{"compound": "Mo5Si3 (110)/trigonal GeO2 (10-11) interface", "method": "r2SCAN+rVV10 with HSE06 band edges", "remark": "this method failed a lab check: a barrier's change between two metals on one substrate", "Schottky barrier to the conduction band [eV]": 0.444, "Schottky barrier to the valence band [eV]": 4.99}
{"compound": "I4/mmm Ba4Sb2O(001) on Fd-3m Si(100)", "method": "r2SCAN+rVV10", "separation work [J/m2]": 1.17, "closest atomic contact across the interface [Å]": 2.71, "dipole-induced potential shift at the interface [eV]": -1.94}
{"compound": "1L ZrNCl/TaN (110)", "method": "r2SCAN+rVV10", "remark": "the sheet didn't stay whole", "work of adhesion W_adh for rigid separation [J/m2]": 1.72, "monolayer–substrate separation [Å]": 2.34, "WF of the contact [eV]": 4.39, "vacuum level (VL) shift due to the added sheet [eV]": 0.0320}
{"compound": "Ru on Ge (111)", "method": "r2SCAN meta-GGA", "γ_int [J/m2]": 0.877}
{"compound": "RuO2 (100)/Bi2Te3 (0001) junction", "method": "r2SCAN+rVV10", "closest atomic contact across the interface [Å]": 2.99, "dipole-induced potential shift at the interface [eV]": 0.613}
{"compound": "Pt (100)/AgAlSe2 (110) interface", "method": "r2SCAN+rVV10 with HSE06 band edges", "remark": "this method failed a lab check: a barrier's change between two metals on one substrate", "Schottky barrier to the conduction band [eV]": 0.588, "Schottky barrier to the valence band [eV]": 1.72}
{"compound": "AlGaP (12.5% Al)/GaAsP (81.25% P) interface (substrate: AlP(001))", "method": "HSE06 + SOC", "conduction band offset (GaAs0.1875P0.8125 relative to Al0.125Ga0.875P) [eV]": 0.115, "valence band offset (Al0.125Ga0.875P relative to GaAs0.1875P0.8125) [eV]": -0.196, "theoretical energy gap of Al0.125Ga0.875P [eV]": 2.18, "theoretical energy gap of GaAs0.1875P0.8125 [eV]": 2.10}
{"compound": "Nb (111)/MgO2H2 (0001) interface", "method": "r2SCAN+rVV10 with HSE06 band edges", "remark": "this method failed a lab check: a barrier's change between two metals on one substrate", "Schottky barrier to the conduction band [eV]": 1.70, "Schottky barrier to the valence band [eV]": 4.84}
{"compound": "BaTe3 (101)/SrS2 (100) junction", "method": "r2SCAN+rVV10", "separation work [J/m2]": 0.526, "closest atomic contact across the interface [Å]": 3.01, "dipole-induced potential shift at the interface [eV]": -0.0441}
{"compound": "FePd (100)/Ba3P2O8 (01-15) junction, lattice match 2", "method": "r2SCAN+rVV10", "closest atomic contact across the interface [Å]": 2.05, "dipole-induced potential shift at the interface [eV]": 1.27}
{"compound": "2D heterostructure MoSeTe/Mo0.25W0.75Se2", "method": "r2SCAN+rVV10 with HSE06 band edges", "conduction band offset (MoSeTe relative to Mo0.25W0.75Se2) [eV]": 0.172}
{"compound": "Pd (111)/corundum-structured Ga2O3 (01−12)", "method": "r2SCAN+rVV10", "remark": "this method failed a lab check: a work of adhesion's change between two substrates", "ideal work of separation (W_sep) [J/m2]": 1.61, "interfacial work of adhesion (bounded above by 2γ of the metal) [J/m2]": 1.61, "contact angle (CA) [degrees]": 98.4}